Calculated properties

Calculations on Li2NbO3 (C2/m) with r2SCAN+D3(BJ)-ATM yield an energy of formation of -2.58 eV per atom.